{"formula": "VZr3N", "sg": "Cmcm, #63", "xc": "PBE", "E_form [eV/atom]": -0.64}
{"formula": "ZrCe2O6", "sg": "P-3m1, #164", "xc": "PBEsol", "E_form [eV/atom]": -3.47}
{"formula": "Cu6WTa", "sg": "P-6m2, #187", "xc": "WC", "remark": "doubtful: it includes the strain energy of another functional's geometry", "E_form [eV/atom]": 0.29}
{"formula": "Hf2CN", "sg": "C2/m, #12", "case": "C2/m order", "xc": "r2SCAN", "remark": "doubtful: it includes the strain energy of another functional's geometry", "E_form [eV/atom]": -1.38}